Task: estimate the r2SCAN on r2SCAN+rVV10 geometries result for the 180° domain wall on (010) in polar orthorhombic (Pca21) Hf0.944La0.028Ta0.028O2 (with the tetragonal pattern kept and the polar layers in register, one random arrangement of 216 sites) (remark: not checked against measurements; its three steps pass no Ta).
Answer: mean barrier for the wall to move one step, held flat (with oxygen staying in its cation tetrahedron) 76 mJ/m²